With HSE06@PBE, we obtain for the (11-20) surface of Li2BiNbO6 in R-3, rhombohedral (7.9 Å slab) a calculated VBM–CBM gap of 2.46 eV.

Experimentally, Al0.5In0.5N (alloy, wurtzite, P63mc) has an optical gap of 2.56 eV (film, sputtered on sapphire, degenerate n-type 10^20-10^21 cm-3, Burstein-Moss shifted). Calculations on InAlN2 in P3m1, trigonal with HSE06 yield a calculated VBM–CBM gap of 1.98 eV.

Calculations on GeSb2Se2Te2 in R-3m with PBE yield a calculated VBM–CBM gap of 0.00 eV.

In the lab, CdAs2 (I4122) shows a band gap of 1.0 eV (298 K). Calculations on CdAs2 (cadmium diarsenide) in I4_122, tetragonal with LDA yield a calculated VBM–CBM gap of 0.25 eV.